Formula & Space group & System & Functional & Remark & Result \\
\hline
BPaRu₃ & Pm3̄m, No. 221 & (310) face & r²SCAN & - & work function φ 4.12 eV \\
Fe₆La₄O₁₅ & Cm, No. 8 & - & r²SCAN & - & crystallographic density Dx 5.53 g/cc; energy relative to competing phases 63 meV per atom; atomization energy per atom 5.96 eV per atom \\
Hf₂O₆Pd & P2₁2₁2₁, No. 19 & - & r²SCAN & - & crystallographic density Dx 8.71 g/cc; energy relative to competing phases 55 meV per atom; atomization energy per atom 6.39 eV per atom \\
S₃ScY & Pnma, No. 62 & - & r²SCAN & the crystal is unstable & energy liberated on incorporation of O₂ 5.75 eV per molecule \\